Simulation summary

## MnIr (#65)
MACE-MPA-0 (machine-learned potential) results
remark: not the ground state
formation energy: -0.20 eV per atom

## FeAsS4 (#12)
rVV10 results
remark: not the ground state
formation energy: -0.31 eV per atom

## PbHg3ZnTe5 (#160)
LDA results
formation energy: -0.15 eV per atom

## IrRhPt4Al4 (#12)
rev-vdW-DF2 results
remark: doubtful: it includes the strain energy of another functional's geometry
formation energy: -0.79 eV per atom

## Mg2La2Ag3AuGa2 (#5)
TM results
remark: doubtful: the cell isn't fully relaxed
formation energy: -0.33 eV per atom

## behierite (BTaO4)
r²SCAN results
formation energy: -2.96 eV per atom

## BaCu2GeS3Se (#1)
r²SCAN results
formation energy: -0.91 eV per atom

## Sn3ZnO4 (#38)
r2SCAN+D3(BJ) results
formation energy: -1.34 eV per atom

## Zn4SiGeO8 (#216)
r2SCAN+D3(BJ)-ATM results
formation energy: -1.96 eV per atom

## Hf2TaTi3N6 (#155)
r²SCAN results
formation energy: -1.71 eV per atom

## RuRh3 (#47)
TM results
formation energy: 0.01 eV per atom

## Nb3Pt2 (#139)
HSE results
formation energy: -0.62 eV per atom